First-principles data

The recoil ejection of Si from the surface of Si(100)-(2×1), with one Cl on each dimer atom (kick along the outward normal to the Si atom, which has 4 Si-Si bonds to the surface and lies 3.15 Å below the highest atom, 1.18 nm² cell at 0 K, one trajectory after a recoil of 13.44 eV) was studied in r2SCAN molecular dynamics, where its rise of the Si (at 59.55 fs) equals 3.52 Å, its rise of the Si (at 75.25 fs) equals 4.02 Å, its rise of the Si (at 93.17 fs) equals 4.53 Å, its rise of the Si (at 114.98 fs) equals 5.03 Å, its rise of the Si (at 142.18 fs) equals 5.55 Å and its rise of the Si (at 170.3 fs) equals 6.03 Å.

Within r2SCAN molecular dynamics, the recoil ejection of Si from the surface of bare NiSi(010), in the setting Pnma, whose b is the shortest axis (kick along the outward normal to the Si atom, which has 4 Si-Ni and 1 Si-Si bonds to the surface and lies 0.01 Å below the highest atom, 1.13 nm² cell at 0 K, one trajectory after a recoil of 7.208 eV) is found to have a rise of the Si (at 7.75 fs) of 0.54 Å, a rise of the Si (at 15.96 fs) of 1.07 Å, a rise of the Si (at 23.47 fs) of 1.52 Å, a rise of the Si (at 33.77 fs) of 2.05 Å, a rise of the Si (at 45.98 fs) of 2.56 Å and a rise of the Si (at 60.39 fs) of 3.05 Å.